Calculated properties

RhAuAg4 (Pmmm) by hybrid DFT (HSE06) => lowest ω_opt(Γ) (< 0 if imaginary) 40.96 cm⁻¹
copper(I) nitrate (R-3c, no. 167) by DFT (PBEsol) (remark: without LO-TO splitting) => highest phonon wavenumber at q = 0 (without LO–TO splitting) 1242 cm⁻¹
CsRbSrS2O8 (R3m, no. 160) by SevenNet-l3i5 (machine-learned potential) (remark: without LO-TO splitting) => highest phonon wavenumber at q = 0 (without LO–TO splitting) 1102 cm⁻¹
Zn2Cu intermetallic (P4/nmm, no. 129), under biaxial strain of -2.4% in the (001) plane by PET-OMat-S (machine-learned potential) => lowest ω_opt(Γ) (< 0 if imaginary) 58.47 cm⁻¹